formula, space group, case, functional, remark, surface energy [J/m^2]
La4InGa2(10-11) surface, #166, 13.4 Å film, DFT-PBEsol, -, 0.9
Ta2Ge, I4/mcm, "(101) surface, 6.0 Å film", HISS, doubtful: it includes the strain energy of another functional's geometry, 2.5
VIr3In2(110) surface, #123, 4.1 Å film, DFT-PBEsol, -, 1.9
NiBiSe(001) surface, #198, 12.3 Å film, optB86b-vdW, doubtful: it includes the strain energy of another functional's geometry, 0.7
In3Sb2(10-10) surface, #164, 8.5 Å film, DFT-HSE06, doubtful: it includes the strain energy of another functional's geometry, 0.4
Pt5B2, C2/c, "(001) surface, 11.4 Å film", DFT-r2SCAN, -, 1.7
Ta3NbV(100) surface, #12, 6.6 Å film, DFT-HSE06, doubtful: it includes the strain energy of another functional's geometry, 2.8
Ba2SrTaO6(010) surface, #12, 12.1 Å film, DFT-r2SCAN, -, 0.9
Cs2MnCl6(110) surface, #225, 14.3 Å film, vdW-DF2, doubtful: it includes the strain energy of another functional's geometry, 0.2
TiMoTaC3(010) surface, #12, 13.9 Å film, DFT-r2SCAN, -, 3.5
Ti5Sb(010) surface, #65, 13.0 Å film, PET-OMat-S (machine-learned potential), -, 1.8
Ba2P(001) surface, #227, 9.8 Å film, r2SCAN+SOC, -, 0.3
YAuAgIn, F-43m, "(110) surface, 7.3 Å film", DFT-HSE06, doubtful: it includes the strain energy of another functional's geometry, 1.0
ordered CuS0.5Te0.5(110) surface, #122, 7.7 Å film, WC, doubtful: it includes the strain energy of another functional's geometry, 0.5
TaRu2In(110) surface, #123, 9.0 Å film, r2SCAN+rVV10, -, 2.4
Mg8In3(100) surface, #12, 4.8 Å film, DFT-PBEsol, -, 0.8